DFT results

## TiIrZnAl [F-43m]
r2SCAN results
volume: 14.3 Å³/atom

## monoclinic CrRh3Ir6 [P21/m, no. 11]
r2SCAN results
mean Bader charge (Cr): 1.07 e
mean Bader charge (Rh): 0.10 e
mean Bader charge (Ir): -0.23 e

## PmSmTb2N4 [P2/m]
r2SCAN shifted to the HSE06 gap results
remark: 4f levels left out
calculated onset above band gap: 0.18 eV
onset of direct absorption at 10 per μm: 0.99 eV
direct absorption at 589 nm: 23 per μm
efficiency of an ideal solar cell 0.5 μm thick by direct absorption: 19.8 %

## rhombohedral Sr3Ga2(SeO3)6 [R-3c, no. 167]
r2SCAN results
mean Bader basin volume (Sr): 17.0 Å³
mean Bader basin volume (Ga): 7.0 Å³
mean Bader basin volume (Se): 16.2 Å³
mean Bader basin volume (O): 14.9 Å³

## rhombohedral Ag3Bi3TiS8 [R-3m, no. 166]
r2SCAN results
band centre from the valence band top (filled shells, Ti 3d): -3.18 eV
electrons per atom (filled shells, S 3p): 4.7
band centre from the valence band top (filled shells, S 3p): -3.21 eV

## orthorhombic SrPtZn2 [Cmcm, no. 63]
r2SCAN results
interband ε2 (0.5 eV): 55
interband ε2 (0.75 eV): 45
interband ε2 (1 eV): 29
interband ε2 (1.25 eV): 24
interband ε2 (1.5 eV): 21
interband ε2 (2 eV): 14

## monoclinic Ca4NBr5 [C2/m, no. 12]
r2SCAN+rVV10 results
mean Bader basin volume (Ca): 13.4 Å³
mean Bader basin volume (N): 23.7 Å³
mean Bader basin volume (Br): 37.0 Å³

## ScInTeO6 [P312]
r2SCAN results
electrons per atom (filled shells, Sc 3d): 1.1
band centre from the valence band top (filled shells, Sc 3d): -2.69 eV
electrons per atom (filled shells, In 5s): 0.5
band centre from the valence band top (filled shells, In 5s): -4.83 eV
electrons per atom (filled shells, In 5p): 0.7
band centre from the valence band top (filled shells, In 5p): -3.17 eV